According to HSE06-D3(BJ)//r2SCAN+rVV10, the reaction SiH3CH3(g) → SiH2CH3* + H* (dissociative adsorption; SiH2CH3 goes to the C atom and H to the Si atom) at an atom of a step's edge and a top atom bonded to it (bare Si and bare C) on H-precovered 4H-SiC(000-1) surface with bilayer steps, bare only where the reaction needs open sites (periodic surface cell, 2.62 nm²) (remark: not checked against measurements) has a ΔE_ads before reaction (negative if bound) of -0.65 eV and a reaction energy ΔE, separated reactants → product of -3.36 eV.

At the detailed balance with unit sticking on rev-vdW-DF2 level, CoF2 on the Si-terminated (111) surface of CoSi2 (remark: this method missed its lab check on binding energies; some starts fell apart, so it may be short-lived) shows a desorption rate constant at 200 °C, log10(k/s⁻¹) of -14.0, a desorption rate constant at 300 °C, log10(k/s⁻¹) of -8.7 and a desorption rate constant at 400 °C, log10(k/s⁻¹) of -4.9.

According to HSE06 on r2SCAN+rVV10 geometries, zincblende AlN with 8.33% La cation substitution (unstressed, disorder represented by a single Al44La4N48 quasirandom cell) (remark: not checked against measurements) has a valence band offset relative to the wurtzite phase (anion-aligned) of -0.05 eV and a conduction-band offset relative to the wurtzite phase, aligned at the anions of -0.44 eV.

According to RPBE//rev-vdW-DF2, the dissociation of adsorbed Al(CH3)Cl into adsorbed AlCl and CH3 on the Al-terminated Al3Ti(110) surface (remark: this method puts whole depositions too far uphill) has a reaction energy for separately adsorbed reactants and products of 0.41 eV.